1. In2O3(111) (bixbyite, hydroxylated, bridging OH: 3.4 nm⁻²), S atom (in C2H5S; bonded to C, and to 2 In of the surface) of the adsorbed product of the step OH* + EtSH → SEt* + H2O, surface coverage 0.56 nm⁻²: HSE06 ΔSCF on r2SCAN+rVV10 geometries (remark: not checked against measurements; the product may have lower forms) binding-energy shift ΔEb of the S 2p3/2 photoelectron peak from that of S bound to H and C in gas-phase EtSH -3.05 eV
2. SiH2I2/α-quartz SiO2(0001) (bare, Si–O–Si-terminated), coverage 0.70 × 10¹⁴ cm⁻², molecular state: r2SCAN+rVV10 sum of the net atomic Bader charges over the adsorbate 0.02 e, E_vac(after adsorption) − E_vac(before adsorption) 0.22 eV
3. O-site Cl in amorphous In-Zn mixed oxide ([In]:[Zn] = 1:2), charge -1, as a chloride ion, with two electrons trapped near it, with Cl bonded to Zn at 2.35 Å, Zn at 2.59 Å, In at 2.76 Å: DFT (r2SCAN) (remark: a learned potential made the glass; in a larger cell the conduction band may take its electrons) highest harmonic vibrational frequency of the defect atoms (host fixed) 243 cm^-1, net Bader charge of that chlorine atom -0.69 e
4. amorphous Al2O3 with 7.2 OH groups/nm², surface O atom (bonded to 3 Al; accepting an H bond from O; 2.9 Å below the adsorbate-free surface's top heavy atom) beside intact adsorbed SiCl2, surface coverage 0.90 nm⁻²: HSE06 ΔSCF on r2SCAN+rVV10 geometries (remark: its lab check passed, but had no case like this; one small patch, and a learned potential made the glass; the surface is metastable, as it has a lower form; at best metastable, as a reacted form is lower; a bond of the surface opens) O 1s BE (vs. E_vac of the adsorbate-free surface, one-point calibration to experiment) 535.89 eV, O 1s binding energy shift relative to the substrate peak -0.10 eV
5. low-density amorphous InGaZnO4 (4.75 g/cm³), O atom (bonded to 2 In and 1 Zn; 3.74 Å from the defect) at an O vacancy holding one H (charge -1; as H on metal; the missing O was bonded to 1 Ga and 3 Zn; nearest metals Ga at 1.7 Å, Zn at 1.8 Å, Zn at 2.1 Å, Ga at 3.7 Å and In at 3.7 Å): DFT (r2SCAN) (remark: not checked against measurements; a learned potential made the glass; it may ionize in a larger cell; metals trap two of the electrons, and in HSE06 such forms are almost never as stable as charge +1; without the cell's charged background, about 0.2 eV higher per unit of positive charge; with the core hole its sign may differ) initial-state contribution to the O 1s binding energy shift from the average over O atoms in the defect-free film -0.20 eV, initial-state chemical shift of the O 1s XPS binding energy from the same atom's defect-free value -0.27 eV
6. molybdenum [No. 229], under (123)[11-1] shear, all other stress components relaxed: DFT (r2SCAN) (remark: this method missed its lab check) ideal shear strength (first maximum of the true stress) 18.1 GPa, ratio of ideal shear strength to shear modulus 0.134
7. gas-phase reaction In(NHMe)3 → InH(NHMe)2 + HN=CH2: CCSD(T)//PBE0-D3(BJ) (remark: not checked against measurements) heat of reaction at 298 K (ΔH, negative if exothermic) 92.7 kJ/mol
8. layered hexagonal (held flat) AlN with Lu on 8.33% of the cation sites, clamped to the wurtzite phase's (0001) plane at +3% biaxial strain, one quasi-random Al44Lu4N48 cell: HSE06 on r2SCAN+rVV10 geometries (remark: this method missed its lab check) calculated band-gap energy (counting any defect levels) 4.19 eV
9. hydroxylated (0001) slab of wurtzite ZnO (bridging OH: 5.6 nm⁻²), surface O atom (bonded to Zn, and to Hf of the adsorbate; 0.6 Å above the adsorbate-free surface's top heavy atom) beside the adsorbed product of the step O-H* + HfCl4 → O-HfCl3* + HCl, surface coverage 0.92 nm⁻²: r2SCAN ΔSCF on r2SCAN+rVV10 geometries (remark: its lab check passed, but had no case like this; the slab has an unscreened polarization field; the product may have lower forms) final-state (screening) contribution to the O 1s binding energy shift from the substrate line 0.27 eV
10. SiC [F-43m], perfect screw dislocation, Burgers vector 1/2⟨110⟩, line along ⟨110⟩, core structure: glide set, reconstructed with a double period, dipole array with cores 15 Å apart: DFT (r2SCAN) (remark: not checked against measurements) most acute bond angle at the dislocation core 89 deg, largest bond angle in the core 128 deg, minimum relative change in atomic Voronoi volume at the dislocation core, relative to bulk -5.7 %, maximum Voronoi volumetric strain of an atom in the core, relative to bulk 18.1 %
11. I⁻ formation from gaseous InHI by electron-induced ion-pair dissociation, leaving InH⁺: CCSD(T)//ωB97X-D3(BJ) (remark: not checked against measurements) 0 K thermochemical threshold energy 6.60 eV
12. the gas-phase ion-pair formation e⁻ + SiHFBr2 → SiHBr2⁺ + F⁻ + e⁻: PBE0-D3(BJ)//ωB97X-D3(BJ) (remark: not checked against measurements) 0 K thermochemical threshold energy 10.72 eV
13. disordered RuO2 layer on Ru(0001), with 3.8 OH per nm² (a model of ruthenium's native oxide), reaction Ru(tmm)(CO)3 → Ru(tmm)(CO)2* + CO (Ru(tmm)(CO)3 = tricarbonyl(trimethylenemethane)ruthenium), 1.57 nm² cell, gas at 10 Pa: transition-state theory on r2SCAN+rVV10 (remark: this method missed its lab check on sticking probabilities; includes a change of the surface's moments; one patch of a glass that a learned potential made; other bonds change too; the adsorbed molecule has a nearly broken bond; with estimated vibrations) Arrhenius parameter Ea for the rate constant from the adsorbed state at 250 °C 1.43 eV, log10 of the prefactor of the reaction from the adsorbed state in s⁻¹ at 250 °C 14.5, log10(k/s⁻¹) from the adsorbed state at 250 °C 0.7
14. gas-phase dissociation SiH(NEt2)⁺ → Si(NEt2)⁺ + H: ωB97M-V//ωB97X-D3(BJ) (remark: not checked against measurements) ΔE_diss(0 K) 1.30 eV
15. ScF3(100) at its fivefold site, reaction Sc* + 3 F* + 2 PMe3(g) → Sc vacancy + ScF3(PMe3)2(g) at a top Sc atom (originally bonded to 5 F), 1.62 nm² cell: RPBE//r2SCAN+rVV10 (remark: not checked against measurements; the vacancy's form may be peculiar to r2SCAN+rVV10) overall reaction energy, normalised to the number of atoms removed 3.09 eV
16. (-111)-oriented monoclinic HfO2 after surface hydroxylation (2.3 × 10¹⁴ terminal and 2.3 × 10¹⁴ bridging OH groups/cm²), surface O atom (bonded to H and Hf, and to Ta of the adsorbate; 0.1 Å above the adsorbate-free surface's top heavy atom) beside intact adsorbed Ta(NMe2)5, surface coverage 0.76 nm⁻²: r2SCAN on r2SCAN+rVV10 geometries (remark: at best metastable, as a reacted form is lower) initial-state Bader charge of O (no core hole) -1.32 e, QTAIM charge of O in the presence of the core hole, including the hole's charge -0.88 e
17. amorphous Si3N4 with surface densities of 4.3 NH2 and 4.3 NH per nm², H2O adsorbed on a full inhibitor layer of acetylacetone (enol) (bound by Hacac + NH2* → C5H7O2* + NH3; 3.4 per nm²), 1.16 nm² surface unit cell: optB88-vdW//r2SCAN+rVV10 (remark: r2SCAN+rVV10 missed its lab check on layers' densities and losses; one patch of a glass that a learned potential made; the slab has a lower form) molecular ΔE_ads (negative for binding) -0.38 eV
18. the gas-phase dissociation InCl2(NMe2) → InCl(NMe2) + Cl: ωB97M-V//ωB97X-D3(BJ) (remark: not checked against measurements) dissociation energy at 0 K 3.74 eV
19. F adatom on free-standing monolayer h-BN: r2SCAN+rVV10 (remark: depends on the cell's size; the conduction band edge is a weakly bound state; such values missed their lab check) trap depth Ec − Et (+1/0) 5.70 eV
20. Si(111) with a monolayer of H (one on each outermost Si atom), etch step (*Si)3Si• + HBr(g) → (*Si)3SiBr + H(g) (the dangling bond taking Br from HBr), 1.15 nm² supercell: r2SCAN+rVV10 (remark: its k-points omit Γ, so the gap may be too wide) bottom of the slab's unoccupied states relative to vacuum at the end of the step, with any evolved gas removed -3.82 eV
21. H-covered AlN(000-1), reaction GaH(g) → GaH* (adsorption of a growth species), H on three top atoms in four, 1.00 nm² cell: r2SCAN+rVV10 (remark: not checked against measurements) adsorption energy (negative if bound) -1.58 eV
22. Ni at the Ir(111)/TiN(111) coincidence interface with Ti-terminated TiN, one impurity atom per 1.02 nm², near-coincidence match of 16:13 surface cells, in-plane rotation 13.9°, misfit accommodated by straining TiN 0.8% and 0.8%: DFT (r2SCAN) (remark: not checked against measurements; an idealized interface, with no sites tried inside the TiN; the conductor would break within itself first) ΔE_seg^s, bulk Ir substitutional site → Ir fracture surface (negative if segregation is favored) -0.27 eV
23. single Zn atom on free-standing graphene with a double vacancy in its 555-777 reconstruction: HSE06+rVV10 on r2SCAN+rVV10 geometries (remark: the same calculation in r2SCAN+rVV10 missed its lab check) E_bind at the most favourable binding site, free-atom reference, positive when bound 0.16 eV, transition-state energy for penetration relative to the free atom 5.06 eV, ΔE_min (ref. adatom on pristine sheet) -0.01 eV, energy relative to an adatom on the pristine sheet at the transition state for passing through 5.22 eV
24. rhombohedral perovskite lanthanum aluminate, V(Al) center, charge -3, atom: Al with 6 O at 1.81 to 1.92 Å, 3.8 Å from the defect: r2SCAN ΔSCF (remark: such values missed their lab check, which had only other elements) Al 2p core-level binding energy shift from the defect-free crystal -0.60 eV, initial-state term of ΔEB(Al 2p) (defective minus perfect crystal) -0.56 eV, ΔEB(Al 2p) due to final-state effects (vs. the pristine host) -0.04 eV